Calculated properties

At the DFT (PBEsol) level, tetragonal MoAlN$_{2}$ (P4/mmm, no. 123) shows a crystal density of 6.687 g/cm^3, an average nearest-neighbor distance ⟨d$_{NN}$⟩ of 2.079 Å, an a of 2.940 Å, a unit-cell parameter c of 4.336 Å and an average distance from the Al site to its 6 nearest neighbors of 2.109 Å.
According to DFT (PBE), WHfO4 (P2/c) has a crystal density of 9.885 g/cm^3, an average nearest-neighbor distance ⟨d$_{NN}$⟩ of 2.028 Å, an a of 4.920 Å, a unit cell dimension b of 5.773 Å, a unit-cell parameter c of 5.056 Å and a conventional-cell β of 94.12 °.
According to DFT (PBEsol), cubic SrCaHfSnO$_{6}$ (F$\bar{4}$3m, no. 216) has a crystal density of 6.465 g/cm^3, an average nearest-neighbor distance ⟨d$_{NN}$⟩ of 2.197 Å, an a of 8.119 Å and an average distance from the Sr site to its 12 nearest neighbors of 2.870 Å.
At the DFT (PBEsol) level, cubic MgAgSb (F$\bar{4}$3m, no. 216) (biaxial ε$_{∥}$ = +1.2%, (001) plane) shows a crystal density of 6.176 g/cm^3, an average nearest-neighbor distance ⟨d$_{NN}$⟩ of 2.810 Å, a minimum first-shell distance around Sb of 2.810 Å, a longest Sb–neighbour distance in the first coordination sphere of 2.810 Å and an out-of-plane strain normal to (001) of -1.602 %.